DFT results

BEEF-vdW predicts that Ba$_2$LaTaO$_6$ (R$\bar{3}$) (+1.5% [1$\bar{1}$00] uniaxial strain) (remark: doubtful) has a hole mass (harmonic mean over directions) of 2.015 m_e.
DFT (PBEsol) predicts that Na$_2$ThAs$_2$ (P$\bar{3}$m1) (remark: doubtful) has a hole mass (harmonic mean over directions) of 0.935 m_e.
MS-B86bl predicts that SrPbO$_3$ (strontium plumbate) (R$\bar{3}$c) (remark: doubtful) has a hole mass (harmonic mean over directions) of 0.974 m_e.
DFT (r2SCAN) gives InB2Al4N7 (R3m) a hole mass (harmonic mean over directions) of 0.763 m_e.
DFT (PBEsol) gives double perovskite Cs$_2$NaYbCl$_6$ (ε$_{biax}$ = -1.2% in the (001) plane) (remark: doubtful) a hole mass (harmonic mean over directions) of 1.629 m_e.
DFT (PBEsol) predicts that α-zinc phosphide (P4$_2$/nmc) (under 10 GPa) (remark: doubtful: the gap is so narrow that the bands may be inverted) has a hole mass (harmonic mean over directions) of 0.236 m_e.
mTASK predicts that Y2ScAlN4 (C2/m) has a hole mass (harmonic mean over directions) of 0.434 m_e.
TASK gives NaGaO2 (R-3m) (on the lattice of AgGaO2) (remark: doubtful) a hole mass (harmonic mean over directions) of 1.352 m_e.
DFT (PBEsol) gives ScAlO$_3$ (scandium aluminate) (P2$_1$/m) (remark: doubtful) a hole mass (harmonic mean over directions) of 2.295 m_e.
mTASK gives BaSiP$_2$O$_8$ (C2/m) (remark: doubtful) a hole mass (harmonic mean over directions) of 1.997 m_e.
DFT (PBEsol) predicts that LaBiO3 (C2/m) (remark: doubtful) has a hole mass (harmonic mean over directions) of 2.931 m_e.
LAK gives Sc$_6$WO$_{12}$ (R$\bar{3}$) (under 3 GPa) a hole mass (harmonic mean over directions) of 1.199 m_e.
DFT (r2SCAN) predicts that BaPbSn2O6 (Pmm2) (-4.5% biaxial strain in the (010) plane, other dimensions held) (remark: doubtful) has a hole mass (harmonic mean over directions) of 0.930 m_e.
DFT (r2SCAN) predicts that In$_4$Al$_3$As$_4$P$_3$ (R3m) (under 1.5 GPa) has a hole mass (harmonic mean over directions) of 0.228 m_e.
SCAN+rVV10 predicts that C$_{18}$H$_{12}$ (C2/c) (under 1.5 GPa) has a hole mass (harmonic mean over directions) of 1.663 m_e.
SCAN gives W$_3$Se$_2$Te$_4$ (P3m1) (+1.6% [1$\bar{1}$00] uniaxial strain) (remark: doubtful: the gap is so narrow that the bands may be inverted) a hole mass (harmonic mean over directions) of 0.583 m_e.
r²SCAN+rVV10 predicts that C$_{10}$H$_8$Br$_2$F$_2$N$_2$Pd (P$\bar{1}$) (remark: doubtful) has a hole mass (harmonic mean over directions) of 3.300 m_e.
DFT (PBEsol) predicts that La$_3$CuZrS$_7$ (P6$_3$) (ε$_{biax}$ = +1.2% in the (10$\bar{1}$0) plane) has a hole mass (harmonic mean over directions) of 1.197 m_e, an energy relative to the unstrained cell of 1.515 meV/atom and a mean in-plane stress, positive in tension of 0.858 GPa.
GLLB-SC gives Sc$_2$GaF$_9$ (P$\bar{3}$m1) (-3.6% [0001] uniaxial strain) (remark: doubtful) a hole mass (harmonic mean over directions) of 1.873 m_e.
DFT (r2SCAN) predicts that MgCdZnSe$_3$ (P6$_3$mc) has a hole mass (harmonic mean over directions) of 0.516 m_e.
DFT-LDA gives HfPtS4 (P1) (remark: doubtful) a hole mass (harmonic mean over directions) of 1.010 m_e.
DFT (r2SCAN) gives GaAl$_4$BP$_6$ (Cm) (+3% [010] uniaxial strain) a hole mass (harmonic mean over directions) of 0.444 m_e, an energy relative to the unstrained cell of 7.433 meV/atom and a uniaxial stress, positive in tension of 4.149 GPa.
DFT-LDA predicts that SiH$_4$ (monosilane) (I$\bar{4}$3m) has a hole mass (harmonic mean over directions) of 0.866 m_e.
DFT-LDA gives PdPtSe2O6 (P-1) (-1% uniaxial strain along [001]) a hole mass (harmonic mean over directions) of 2.337 m_e.
r²SCAN+D4 gives Al6Se5S (P3m1) (at 1.5 GPa) a hole mass (harmonic mean over directions) of 0.459 m_e.
rSCAN predicts that post-aragonite calcium carbonate (remark: doubtful) has a hole mass (harmonic mean over directions) of 1.409 m_e.
DFT (r2SCAN) gives PbMg$_2$Cl$_6$ (P$\bar{3}$1m) (remark: doubtful) a hole mass (harmonic mean over directions) of 1.204 m_e.
optB88-vdW predicts that COTe (R3m) (-1% [11$\bar{2}$0] uniaxial strain) (remark: doubtful) has a hole mass (harmonic mean over directions) of 1.457 m_e.
TASK gives KLuS$_2$ (potassium lutetium sulfide) (P6$_3$/mmc) a hole mass (harmonic mean over directions) of 0.686 m_e.
rev-vdW-DF2 gives α-nitrogen (Pa$\bar{3}$) (ε = -3.6% along [110], all other strain components zero) (remark: doubtful) a hole mass (harmonic mean over directions) of 6.760 m_e.
hybrid DFT (HSE06) gives a freestanding sheet of InSiTe$_3$ (-3% in-plane biaxial strain) (remark: doubtful) a hole mass (harmonic mean over directions) of 0.275 m_e.
MVS predicts that K$_2$HgSiTe$_4$ (I$\bar{4}$2m) (remark: doubtful) has a hole mass (harmonic mean over directions) of 0.878 m_e.